DFT results

- W4Ag (I4/m): SevenNet-l3i5 (machine-learned potential) formation energy 0.42 eV/atom
- Au$_4$CoY$_5$ (P4/mmm): r²SCAN formation energy -0.77 eV/atom